First-principles data

| formula | space group | functional | result |
|---|---|---|---|
| La2CuZn4Ga3 | P-4m2 | DFT (r2SCAN) | unscreened plasma energy of the conduction electrons 4.58 eV; lowest bare plasma energy over all polarisations 4.37 eV; first (lowest) plasmon energy 13.15 eV; αs (opaque sample) 40 %; visible light transmittance of a 10 nm film 23 %; hyperbolic bandwidth 0.00 eV |
| Ni8Pt2Sb | C2/m | DFT (r2SCAN) | magnetization M 0.41 Bohr magnetons per atom |
| C12H12AgCuN3O7 | P-1 | r2SCAN+rVV10 shifted to the HSE06 gap | photon energy hν at the 1 per micron onset of direct absorption 4.22 eV; theoretical E_onset − Eg 0.49 eV; photon energy hν at the 10 per micron onset of direct absorption 4.94 eV; optical absorption coefficient for vertical transitions at a wavelength of 589 nm 0.00 per μm; ideal solar conversion efficiency of a 0.5 micron thick PV cell without phonon-assisted absorption 0.1 % |
| Nb6RhAl | Pm-3 | DFT (r2SCAN) | reflectivity at 450 nm 65 %; reflectivity at 550 nm 64 %; reflectivity at 633 nm 68 %; reflectivity at 650 nm 68 % |
| GdYCr2O8 | I-4m2 | r2SCAN+U | average volume of gadolinium atoms by Bader partitioning 13.8 Å³; average volume of yttrium atoms by Bader partitioning 12.0 Å³; average volume of chromium atoms by Bader partitioning 7.6 Å³; average volume of oxygen atoms by Bader partitioning 14.9 Å³ |
| Sr2Pt5Ag5 | Pmmm | DFT (r2SCAN) | volume-specific absorption cross-section σ_abs/V of a small sphere in H₂O (400–700 nm) 18 μm²/μm³; volume-specific absorption cross-section σ_abs/V of a small sphere in H₂O (700–1350 nm) 4.8 μm²/μm³ |
| In2CrGeSe6 | C2/c | r2SCAN+rVV10 | energy separation to the next valence band of the same spin 0.05 eV |
| V3Fe | P4/mmm | DFT (r2SCAN) | site-resolved magnetic moment (Fe) 2.03 μB |